Calculated properties

Q: What does mBEEF give for CsMg4SbBi2 in P4/mmm?
A: The volume is 33.5 Å³/atom.